First-principles data

formula, space group, system, functional, remark, result
Ag2HgSiS4, Pmn21, "Sb substituting for Hg, 1 in 4", DFT-r2SCAN, -, net spin moment of the cell 1 μB; largest spin moment on one atom 0.297 μB
rhombohedral Na6P2SbSe7, "R3m, No. 160", far pair, SOGGA11, -, net spin moment of the cell 0.000 μB; largest spin moment on one atom 0.000 μB
monoclinic Zn2CdMgSe4, "Cm, No. 8", "Sb_Se center (next to 1 Cd, 1 Mg and 2 Zn), 1 in 16", r²SCAN+rVV10, -, net spin moment of the cell 1 μB; largest spin moment on one atom 0.279 μB
orthorhombic SrSnO3 (strontium stannate), "Imma, No. 74", "Ir_Sr center, 1 in 8", DFT-PBEsol, -, net spin moment of the cell 3.074 μB
2H-tungsten disulfide, -, "Cd_W center, 1 in 8", r²SCAN+D3(BJ), "doubtful: the moment doesn't fit the electron count, so bands are partly filled on this k-mesh", net spin moment of the cell 0.837 μB; largest spin moment on one atom 0.095 μB
θ-alumina, "C2/m, No. 12", "H_O center (site 1 of 3), 4.17% H", DFT-PBEsol, -, net spin moment of the cell 1 μB; largest spin moment on one atom 0.097 μB
tetragonal TiS2 (titanium disulfide), "I41/amd, No. 141", "Re_Ti center, 1 in 8", r²SCANh, doubtful, net spin moment of the cell 0.500 μB; largest spin moment on one atom 0.533 μB
rhombohedral tetracesium lead hexabromide, -, "Ga_Pb center, 1 in 4", DFT-PBEsol, -, net spin moment of the cell 1 μB; largest spin moment on one atom 0.352 μB
double perovskite NbCoSr2O6, "Fm-3m, No. 225", "La_Sr center, 1 in 8", DFT-PBEsol, doubtful, net spin moment of the cell 0.259 μB; largest spin moment on one atom 0.061 μB
cubic TiHfF6, "Fm-3m, No. 225", "Cl_F center, 1 in 24", HISS, -, net spin moment of the cell 8 μB; largest spin moment on one atom 1.538 μB
BaH4P2O8, Pccn, "neutral H vacancy (site 2 of 2), 60-atom cell", r²SCAN+D3(BJ)-ATM, doubtful: the cell isn't fully relaxed, net spin moment of the cell 1 μB; largest spin moment on one atom 0.498 μB
trigonal BiCdKCl6, "P312, No. 149", "neutral V_Cl center, 27-atom cell", mBEEF, -, net spin moment of the cell 1 μB; largest spin moment on one atom 0.448 μB
zincblende mercury selenide, -, "Fe_Hg center, 1 in 27", DFT-PBEsol, "doubtful: the moment doesn't fit the electron count, so bands are partly filled on this k-mesh", net spin moment of the cell 4.25 μB; largest spin moment on one atom 3.218 μB
cubic PtN2 (platinum pernitride), "Pa-3, No. 205", "Mn_Pt center, 12.5% Mn", MGGAC, -, net spin moment of the cell 3.002 μB; largest spin moment on one atom 3.243 μB
trigonal FeSrO6I, "P312, No. 149", "Cl_I center, 1 in 6", DFT-r2SCAN, not the ground state, net spin moment of the cell 30 μB; largest spin moment on one atom 4.049 μB
trigonal BaZnOS (barium zinc oxysulfide), "P3m1, No. 156", "N_O center, 1 in 9", DFT-HSE06, -, net spin moment of the cell 1 μB; largest spin moment on one atom 0.584 μB